Computed values

| Compound | Space group | Functional | Result | expt. |
|---|---|---|---|---|
| tetragonal Bi2HfO4Se | P4/mmm, no. 123 | r2SCAN+rVV10 | density 10.09 g/cm³; energy above competing phases 70 meV/atom; cohesive energy 5.31 eV/atom | - |
| monoclinic PbMnO3 | P2/c, no. 13 | r2SCAN+rVV10 | density 7.34 g/cm³; energy above competing phases 140 meV/atom; cohesive energy 4.69 eV/atom; states at Fermi level 0.33 per eV per atom | - |
| Pd2AgGa | P4/mmm | r²SCAN | density 10.66 g/cm³; cohesive energy 3.93 eV/atom; states at Fermi level 0.284 per eV per atom | - |
| tetragonal CuAlTe2 | I-42d, no. 122 | r2SCAN+rVV10 | density 5.31 g/cm³; energy above competing phases -32 meV/atom; cohesive energy 3.62 eV/atom | density = 5.5 g/cm³ (chalcopyrite) |
| cubic LiMgCo4 | F-43m, no. 216 | r²SCAN | density 5.73 g/cm³; cohesive energy 3.60 eV/atom; states at Fermi level 0.658 per eV per atom | - |
| IO3 | C2/m | r2SCAN+rVV10 | density 5.26 g/cm³; energy above competing phases 128 meV/atom; cohesive energy 2.63 eV/atom | - |
| hexagonal Lu2ScIr2Ga3 | P-6m2, no. 187 | PBE | density 10.70 g/cm³; cohesive energy 5.12 eV/atom; states at Fermi level 0.31 per eV per atom | - |
| monoclinic NaSbS2 | - | r²SCAN | density 3.56 g/cm³; energy above competing phases -55 meV/atom; cohesive energy 3.19 eV/atom | NaSbS2 (β, NaCl type, high-temperature modification, Fm-3m): density = 3.6 g/cm³ (X-ray density) |
| Na3Pd3Hg2 | I-42d | r²SCAN | density 8.94 g/cm³; energy above competing phases 0 meV/atom; cohesive energy 2.27 eV/atom; states at Fermi level 0.22 per eV per atom | - |
| BiI3-type FeCl3 | - | r2SCAN+U | density 2.73 g/cm³; energy above competing phases -82 meV/atom | density = 2.904 g/cm³ (molysite) |
| triclinic Cs2TlNiO4 | P-1, no. 2 | r2SCAN+U | density 4.71 g/cm³; energy above competing phases 68 meV/atom | - |
| kesterite Cu2ZnSiTe4 | - | r²SCAN | density 5.71 g/cm³; cohesive energy 3.11 eV/atom | Cu2ZnSiTe4 (tetragonal): density = 5.795 g/cm³ (from X-ray cell) |